{"formula": "α-cristobalite SiO₂(101) with a surface NH₂ density of 4.9 nm⁻²", "case": "band of the Si-N stretch of NH2 bonded to Hf and Si (2 modes per cell) at the reacting site after the step N-H* + HfCl4 → N-HfCl3* + HCl, cell covering 1.6 square nanometres", "xc": "r²SCAN+rVV10", "remark": "such values missed their lab check in r2SCAN+rVV10; one of several forms of this termination; the product may have lower forms", "harmonic wavenumber of the lowest mode in the band [1/cm]": 824, "upper end of the band's harmonic frequency range [1/cm]": 842}